formula  symmetry  theory  shear modulus [GPa]  Young's modulus [GPa]
beryllium ferrite (BeFe2O4)  Pnma  r²SCAN+U  106  270
double perovskite Sr2AlSbO6  -  r2SCAN meta-GGA  118  290
ScTaC2  R-3m  r2SCAN meta-GGA  189  450
BaIn2Sb4  Pnma  r2SCAN meta-GGA  20  51
Hf4TiN4  I4/m  DFT (PBEsol)  133  335
Sr3VO6  Cmc21  r2SCAN meta-GGA  28  74
Ag2CuSbTe4  I-42m  r2SCAN meta-GGA  13  35
ScCoGa3  Pnma  r2SCAN meta-GGA  51  131